First-principles data

PBE predicts that LaCu2Pt3 (space group Cmmm) (remark: doubtful: it includes the strain energy of another functional's geometry) has a ΔH_mix relative to LaCu5 (P6/mmm) and LaPt5 (P6/mmm) of -119.2 meV per atom.